pair of bare Ru(0001) and, as its reference, amorphous SiO2 with 4.1 OH/nm², initial uptake of RuO4 after the inhibitor 3-hexyne (100 Pa; a full layer wherever it stays), precursor pressure at the surface 10 Pa by transition-state theory on r2SCAN+rVV10 (no better than guessing on published processes) (remark: this method missed its lab check on sticking probabilities; first steps on ideal surfaces, not a film's selectivity; one patch of a glass that a learned potential made; the limits are for a further step that takes 1 s or no time; the slab has a lower form; this approach missed its lab check on selectivity; uptake on Ru(0001) is rough) → lower bound on the base-10 logarithm of the uptake rate on Ru(0001) relative to SiO2 at 150 °C 11.3, lower bound on the base-10 logarithm of the uptake rate on Ru(0001) relative to SiO2 at 250 °C 10.0, lower bound on the base-10 logarithm of the uptake rate on Ru(0001) relative to SiO2 at 350 °C 9.1, upper bound on log10 of the uptake-rate ratio, Ru(0001) to SiO2, at 150 °C 23.4, upper bound on log10 of the uptake-rate ratio, Ru(0001) to SiO2, at 250 °C 22.0, upper bound on log10 of the uptake-rate ratio, Ru(0001) to SiO2, at 350 °C 21.1